DFT results

Crystal, Symmetry, Theory, Electronic density of states at the Fermi level N(EF) [per eV per atom]
YZrCu4, P4/mmm, DFT-r2SCAN, 0.32